DFT results

compound; space group; case; functional; remark; result
Co4NiIn5; #123; -; PBEsol+DMFT; -; "largest screened d-shell local moment in the paramagnetic phase 0.420 μ_B; maximum instantaneous local moment of a d shell 1.410 μ_B; quasiparticle mass renormalisation 1.775"
TiMn2Al; P4/mmm; -; PBEsol+DMFT; -; "largest screened d-shell local moment in the paramagnetic phase 1.331 μ_B; maximum instantaneous local moment of a d shell 2.286 μ_B"
Li2ScMnS4; P2/m; -; PBEsol+DMFT; -; "largest screened d-shell local moment in the paramagnetic phase 3.913 μ_B; maximum instantaneous local moment of a d shell 4.040 μ_B"
marcasite FeS2; #58; -; PBEsol+DMFT; -; "largest screened d-shell local moment in the paramagnetic phase 0.032 μ_B; maximum instantaneous local moment of a d shell 1.420 μ_B"
Cu3FeSe4; #215; Cr at the Fe position, 1 out of 4; PBEsol+DMFT; -; "largest screened d-shell local moment in the paramagnetic phase 2.497 μ_B; maximum instantaneous local moment of a d shell 2.790 μ_B"
MoGeO2; R-3m; (11-20) surface, 4.2 Å film; PBEsol+DMFT; -; "largest screened d-shell local moment in the paramagnetic phase 0.815 μ_B; maximum instantaneous local moment of a d shell 1.696 μ_B; quasiparticle mass renormalisation 1.967"
(111)-oriented Cr surface; #223; film thickness 5.5 Å; PBEsol+DMFT; -; "largest screened d-shell local moment in the paramagnetic phase 0.783 μ_B; maximum instantaneous local moment of a d shell 2.301 μ_B; quasiparticle mass renormalisation 1.559"
MnAuZn2; I-4m2; -; PBEsol+DMFT; -; "largest screened d-shell local moment in the paramagnetic phase 3.405 μ_B; maximum instantaneous local moment of a d shell 3.538 μ_B"
HfTiMo2N4; C2/m; -; PBEsol+DMFT; -; "largest screened d-shell local moment in the paramagnetic phase 0.125 μ_B; maximum instantaneous local moment of a d shell 1.664 μ_B"
(10-10)-oriented Mn2Ga2Sn surface; #164; film thickness 7.5 Å; PBEsol+DMFT; -; "largest screened d-shell local moment in the paramagnetic phase 3.641 μ_B; maximum instantaneous local moment of a d shell 3.751 μ_B"
BaSrRu2O6; #121; -; PBEsol+DMFT; -; "largest screened d-shell local moment in the paramagnetic phase 1.132 μ_B; maximum instantaneous local moment of a d shell 1.818 μ_B"
Heusler-type Mn3Si; -; Rh at the Si position, 12.5% Rh substitution; PBEsol+DMFT; doubtful: the result may owe much to the strain of another method's geometry; "largest screened d-shell local moment in the paramagnetic phase 2.752 μ_B; maximum instantaneous local moment of a d shell 3.096 μ_B"
Zr6CoSe2; P31m; neutral Se vacancy, 27-atom cell; PBEsol+DMFT; -; "largest screened d-shell local moment in the paramagnetic phase 0.125 μ_B; maximum instantaneous local moment of a d shell 1.455 μ_B"
Ca2CoCuN2; #47; neutral N vacancy defect (next to 2 Co), supercell of 24 atoms; PBEsol+DMFT; -; "largest screened d-shell local moment in the paramagnetic phase 1.684 μ_B; maximum instantaneous local moment of a d shell 1.895 μ_B"
Mg2Sc2MnS6; -; film with its surfaces parallel to the (110) planes, ~10 Å thick, indexed on the ordered crystal's axes, outermost S replaced by O; PBEsol+DMFT; -; "largest screened d-shell local moment in the paramagnetic phase 4.775 μ_B; maximum instantaneous local moment of a d shell 4.799 μ_B"
ZrPdIn2; Cmcm; (001) surface, 3.5 Å film; PBEsol+DMFT; -; "largest screened d-shell local moment in the paramagnetic phase 0.019 μ_B; maximum instantaneous local moment of a d shell 0.765 μ_B; quasiparticle mass renormalisation 1.003"
KH3Cu2P2O8F2; #12; neutral P vacancy defect, supercell of 36 atoms; PBEsol+DMFT; -; "largest screened d-shell local moment in the paramagnetic phase 0.860 μ_B; maximum instantaneous local moment of a d shell 1.013 μ_B"
rock-salt YN; Fm-3m; Ru substituting for Y, 6.25% Ru; PBEsol+DMFT; -; "largest screened d-shell local moment in the paramagnetic phase 0.793 μ_B; maximum instantaneous local moment of a d shell 1.577 μ_B"
AuCu2AlS4; #121; Zn at the Al position, 1 out of 4; PBEsol+DMFT; -; "largest screened d-shell local moment in the paramagnetic phase 0.020 μ_B; maximum instantaneous local moment of a d shell 0.429 μ_B"
Mn3SnC; #221; Cl at the C position, 1 out of 7; PBEsol+DMFT; -; "largest screened d-shell local moment in the paramagnetic phase 1.301 μ_B; maximum instantaneous local moment of a d shell 2.296 μ_B"
CrIr2; -; film with its surfaces parallel to the (001) planes, film thickness ca. 8 Å, {0001} surface in the underlying hexagonal setting; PBEsol+DMFT; -; "largest screened d-shell local moment in the paramagnetic phase 1.293 μ_B; maximum instantaneous local moment of a d shell 2.487 μ_B; quasiparticle mass renormalisation 1.523"
FeZrBr6; #12; -; PBEsol+DMFT; -; "largest screened d-shell local moment in the paramagnetic phase 3.911 μ_B; maximum instantaneous local moment of a d shell 3.946 μ_B"
Cu2FeSnS4; #111; neutral Fe vacancy defect, supercell of 32 atoms; PBEsol+DMFT; -; "largest screened d-shell local moment in the paramagnetic phase 3.087 μ_B; maximum instantaneous local moment of a d shell 3.196 μ_B"
Ti6CuSe2; #189; -; PBEsol+DMFT; -; "largest screened d-shell local moment in the paramagnetic phase 0.145 μ_B; maximum instantaneous local moment of a d shell 1.664 μ_B; quasiparticle mass renormalisation 1.216"
MnAu2Sn6; Immm; (001) surface, 7.1 Å film; PBEsol+DMFT; -; "largest screened d-shell local moment in the paramagnetic phase 2.696 μ_B; maximum instantaneous local moment of a d shell 3.010 μ_B"
TaW3Mo2; #123; -; PBEsol+DMFT; -; "largest screened d-shell local moment in the paramagnetic phase 0.025 μ_B; maximum instantaneous local moment of a d shell 1.717 μ_B; quasiparticle mass renormalisation 1.039"
VAu7Cu8; #12; distant pair; PBEsol+DMFT; -; "largest screened d-shell local moment in the paramagnetic phase 2.907 μ_B; maximum instantaneous local moment of a d shell 3.207 μ_B"
CoPt2Cu; #139; -; PBEsol+DMFT; -; "largest screened d-shell local moment in the paramagnetic phase 1.739 μ_B; maximum instantaneous local moment of a d shell 1.961 μ_B"
Ti2CrTa3C6; #12; neutral antisite Cr on the Ta sublattice (site 1 of 2), supercell of 24 atoms; PBEsol+DMFT; -; "largest screened d-shell local moment in the paramagnetic phase 1.588 μ_B; maximum instantaneous local moment of a d shell 2.365 μ_B"
IrCo2Ni; #123; -; PBEsol+DMFT; -; "largest screened d-shell local moment in the paramagnetic phase 0.884 μ_B; maximum instantaneous local moment of a d shell 1.671 μ_B"
NiS2; -; two-dimensional structure; PBEsol+DMFT; -; "largest screened d-shell local moment in the paramagnetic phase 0.019 μ_B; maximum instantaneous local moment of a d shell 0.954 μ_B"
MoVS3Se; #156; -; PBEsol+DMFT; -; "largest screened d-shell local moment in the paramagnetic phase 0.500 μ_B; maximum instantaneous local moment of a d shell 1.831 μ_B"